Computed values

ZrB2 (P6/mmm), interstitial F, under 1 bar each of HF and H2, if no compound forms; PBEsol on rescaled r²SCAN geometries (remark: not checked against measurements); base-10 logarithm of the solid solubility of fluorine at 100 °C in atoms per matrix atom -81.7; base-10 logarithm of the solid solubility of fluorine at 400 °C in atoms per matrix atom -47.6; base-10 logarithm of the solid solubility of fluorine at 800 °C in atoms per matrix atom -31.7
Au (Fm-3m), F trapped at a vacancy, vacancies in equilibrium, under 1 bar of F2, if no compound forms; r²SCAN+rVV10 on rescaled r²SCAN geometries (remark: not checked against measurements; it has a very soft mode at the vacancy, so its vibrations are rough; beyond the dilute limit, so only a formal value); base-10 logarithm of the solid solubility of fluorine at 100 °C in atoms per matrix atom 12.8; base-10 logarithm of the solid solubility of fluorine at 400 °C in atoms per matrix atom 6.1; base-10 logarithm of the solid solubility of fluorine at 800 °C in atoms per matrix atom 3.1
dimolybdenum carbide (Pbcn, no. 60), F interstitial, F$_2$ partial pressure of 1 bar, provided no compound precipitates; r²SCAN+rVV10 on rescaled r²SCAN geometries (remark: not checked against measurements); base-10 logarithm of the solid solubility of fluorine at 100 °C in atoms per matrix atom -8.1; base-10 logarithm of the solid solubility of fluorine at 400 °C in atoms per matrix atom -6.3; base-10 logarithm of the solid solubility of fluorine at 800 °C in atoms per matrix atom -5.4
platinum dialuminide (Fm-3m, no. 225), F interstitial, p(HF) = p(H$_2$) = 1 bar, assuming no compound formation; DFT-r2SCAN (remark: not checked against measurements; the lowest interstitial has a host atom off its site, which may take a high barrier to reach; in the undisturbed crystal it would dissolve less, bind to vacancies more strongly and perhaps move faster); base-10 logarithm of the solid solubility of fluorine at 100 °C in atoms per matrix atom -8.3; base-10 logarithm of the solid solubility of fluorine at 400 °C in atoms per matrix atom -6.1; base-10 logarithm of the solid solubility of fluorine at 800 °C in atoms per matrix atom -5.0